Simulation summary

With DFT-PBEsol, we obtain for a substitutional Sc impurity at the Nd site (Sc_{Nd}) in NdPt5 (space group P6/mmm, no. 191) (site fraction 1/6) a lattice constant a of 5.316 Å, a lattice parameter c of 4.381 Å, a mean distance between the dopant and its 18 nearest neighbours of 3.289 Å and a relative variation of the volume per atom of -0.689 %.